PBE gives AlGa2In3Sb6 [P3m1] (ordered P3m1 structure with 12% unlike-atom pairs) a calculated bandgap of 0.00 eV.